BiSb₇ (R3m) was studied in DFT-PBEsol, where its polycrystalline transverse sound velocity equals 1.874 km/s and its Debye temperature from elastic constants equals 197.9 K.
Within hybrid DFT (HSE06), TiPt2 (Immm) is found to have a polycrystalline transverse sound velocity of 2.335 km/s and a Debye temperature from elastic constants of 315.4 K.